Q: What does hybrid DFT (HSE06) give for Al-site Hg in sapphire (Al<sub>2</sub>O<sub>3</sub>) (charge +2, spin 1/2, about C1 symmetry, nucleus: O with 4 Al at 1.86 to 1.98 Å, 2.53 Å from the atom with the most spin)?
A: The ¹⁷O A-tensor eigenvalue of smallest magnitude is 0.53 MHz, the ¹⁷O A-tensor eigenvalue of intermediate magnitude is 0.55 MHz, the ¹⁷O principal hyperfine coupling constant (largest in magnitude) is -22.9 MHz and the A<sub>iso</sub>^core(¹⁷O) is 6.42 MHz.

Q: What does hybrid DFT (HSE06) give for a defect pair of O-site N and Cu at an interstitial site in monoclinic HfO<sub>2</sub> (charge -1, spin 1/2, on the O site with 4 Hf at a mean 2.20 Å, about C1 symmetry, nucleus: O with 4 Hf at 2.06 to 2.34 Å and 1 Cu at 2.24 Å, 2.24 Å from the atom with the most spin) (remark: this charge is never the stable one)?
A: The ¹⁷O A-tensor eigenvalue of smallest magnitude is -33.6 MHz, the ¹⁷O A-tensor eigenvalue of intermediate magnitude is -33.8 MHz, the ¹⁷O principal hyperfine coupling constant (largest in magnitude) is -61.8 MHz and the A<sub>iso</sub>^core(¹⁷O) is 6.92 MHz.